monoclinic indium gallium aluminum antimonide In3GaAl2Sb6 (Cm), neutral Sb monovacancy (V(Sb)) (site 6 of 6), calculated in a cell of 36 atoms | DFT (PBEsol) | average nearest-neighbor outward relaxation at the defect site: -0.697 angstrom | maximum host-atom displacement: 2.862 angstrom